Computed values

PBE+D3(BJ) run on O1-NiO2 (P-3m1), +0.75% biaxial strain in the (0001) plane (remark: without LO-TO splitting) finished: highest-frequency Γ mode without LO–TO splitting = 621 cm⁻¹
GGA-PBEsol run on AlBN2 (P-4m2), +2.4% shear strain between [100] and [001] finished: theoretical band gap = 2.91 eV
Stillinger-Weber (force field) run on Cd5HgZn2Se8 (P3m1) finished: modulus of rigidity (Hill average) = 28.49 GPa, modulus of elasticity (Hill average) = 73.18 GPa, C11 = 102.1 GPa, C12 = 39.43 GPa, C13 = 33.02 GPa, C33 = 94.82 GPa
GGA-PBE run on ZrHf2O6 (C222) finished: formation energy per atom = -3.28 eV atom⁻¹